{"compound": "dissociation of adsorbed Rh(CH2CHCH2)3 to adsorbed Rh(CH2CHCH2)2 and CH2CHCH2 on the Rh(111) surface with NH preadsorbed at a coverage of 5.7 nm⁻²", "system": "A = 1.57 nm²", "method": "harmonic transition-state theory on optB88-vdW//rev-vdW-DF2", "remark": "the same calculation in rev-vdW-DF2 missed its lab check on clean surfaces' barriers; no saddle, and the path may rise further; may be too fast, as any rise to the separated fragments isn't counted", "log10 of the forward rate constant in s⁻¹ (200 °C)": 4.2, "log10 of the forward rate constant in s⁻¹ (300 °C)": 5.7, "log10 of the forward rate constant in s⁻¹ (400 °C)": 6.8}
{"compound": "breakdown of CHCCHCCH already adsorbed on molybdenum (321) into CHCCH* and CHC*", "method": "harmonic transition-state theory on r2SCAN+rVV10//rev-vdW-DF2", "remark": "the same calculation in rev-vdW-DF2 missed its lab check on barriers", "log10 of the forward rate constant in s⁻¹ (200 °C)": 4.8, "log10 of the forward rate constant in s⁻¹ (300 °C)": 6.4, "log10 of the forward rate constant in s⁻¹ (400 °C)": 7.4, "log10 of the backward rate constant in s⁻¹ (300 °C, per site at unit coverages)": -0.9}